When SrPtGe in No. 62 (compare: structure) is calculated with RPBE against the same structure, the DFT-RPBE total energy minus that of the lower structure reported for this attempt is 129 meV per atom.